DFT results

crystal & symmetry & system & theory & remark & result \\
\hline
Ti₅Si₃ & P6₃/mcm & dissolved Ca, rich limits set by the pure elements or spontaneous vacancies, ignoring other compounds & optB86b-vdW on r2SCAN geometries & the same calculation in r2SCAN missed its lab check; this route is in doubt & Q (V_Ti mechanism, equilibrium, Ti-rich, from the most stable site) 5.46 eV; equilibrium Ea for Ti-vacancy-assisted diffusion from the ground-state site, Si-rich 4.22 eV \\
TiB₂ & P6/mmm & dissolved Ga, rich limits set by the pure elements or spontaneous vacancies, ignoring other compounds & optB86b-vdW on r2SCAN geometries & the same calculation in r2SCAN missed its lab check; may not be converged with the cell's size; this route is in doubt & Q (V_Ti mechanism, equilibrium, Ti-rich, from the most stable site) 13.20 eV; equilibrium Ea for Ti-vacancy-assisted diffusion from the ground-state site, B-rich 6.90 eV \\